Computed values

| Crystal | Space group | Case | expt. | Method | Remark | Result |
|---|---|---|---|---|---|---|
| Zn3S2Se | #6 | - | - | r2SCAN | - | length of lattice vector a 6.712 Å; lattice parameter b 3.876 Å; cell length c 9.491 Å |
| CuFeBa4O4F4 | #65 | - | - | SevenNet-l3i5 (machine-learned potential) | - | compression modulus 74 GPa |
| Cu2Rh5 | #71 | - | - | BLYP | doubtful: it includes the strain energy of another functional's geometry | formation energy 0.10 eV atom⁻¹ |
| TiLu2MgO6 | #14 | - | - | HSE06 | - | separation of the closest pair of atoms 1.934 Å |
| Ni2PdAu3Zn6 | I4mm | - | - | SevenNet-0 (machine-learned potential) | - | polycrystalline shear modulus in the Voigt-Reuss-Hill approximation 13.12 GPa; polycrystalline Young's modulus (Hill) 38.06 GPa; highest Γ-point phonon frequency of the simulation cell 198.2 cm^-1; NiAu2Zn3–NiPd2Zn3 mixing energy (P4/mmm endmembers as reference) -5.733 meV atom⁻¹; Poisson's ratio (Voigt–Reuss–Hill average) 0.450; polycrystalline longitudinal elastic wave velocity v_l 3.545 km s⁻¹ |
| SrHfO3 (strontium hafnate) | #63 | point defect Rh_{Sr} (4-fold site), 1 of 8 replaced | undoped SrHfO3 (cubic perovskite, Pm-3m): band gap 6.1 eV | HSE06 | - | computed largest eigenvalue gap in the neighborhood of the Fermi level 3.011 eV; computed HOMO-LUMO energy gap ΔE_HL 3.011 eV; net μ_spin per cell 3 μ_B; largest single-site spin moment (m_max) 2.282 μ_B |
| Sn2PbCaO6 | #38 | point defect Va_{O}^{0} (site 2 of 4), pure-element reservoirs, 30-atom supercell | - | HSE06 | - | ΔE_f 3.36 eV |
| BiCuTlCl6 | #5 | - | - | PBEsol | without LO-TO splitting | maximum zone-center phonon frequency (no LO-TO splitting) 268 cm^-1 |